Simulation summary

| formula | symmetry | system | method | high-frequency dielectric constant used as input to AMSET |
|---|---|---|---|---|
| CsNaGa2H8 | R-3 | - | perturbation theory (r2SCAN) | 2.6 |
| tetragonal Mg$_{4}$CdSe$_{5}$ | I$\bar{4}$ | temperature: 600, bands: hse06, carriers: electrons, doping: 19 | perturbation theory (r2SCAN) | 4.6 |
| rhombohedral aluminum sulfide (Al$_{2}$S$_{3}$) | R$\bar{3}$c | - | perturbation theory (r2SCAN) | 6.4 |
| PbSiO3 | R-3 | - | perturbation theory (r2SCAN) | 4.1 |
| orthorhombic Pb$_{2}$MgO$_{3}$ | Pnma | - | perturbation theory (r2SCAN) | 5.4 |
| orthorhombic Sc$_{2}$SeS$_{2}$ | Fddd | temperature: 300, bands: hse06, carriers: holes, doping: 19 | perturbation theory (r2SCAN) | 7.5 |
| TiGeO4 | Cmmm | - | perturbation theory (r2SCAN) | 5.4 |
| rhombohedral HgZnS$_{2}$ | R3m | - | perturbation theory (r2SCAN) | 7.2 |
| tetragonal NaAgGa$_{2}$O$_{4}$ | I$\bar{4}$ | - | perturbation theory (r2SCAN) | 3.7 |
| KInTe2 | I4/mcm | - | perturbation theory (r2SCAN) | 6.9 |
| tetragonal HgCd$_{4}$Ga$_{2}$Se$_{8}$ | I$\bar{4}$m2 | temperature: 600, bands: hse06, carriers: electrons, doping: 19 | perturbation theory (r2SCAN) | 7.1 |
| orthorhombic K$_{2}$Ni$_{3}$Se$_{4}$ | Fddd | - | perturbation theory (r2SCAN) | 7.7 |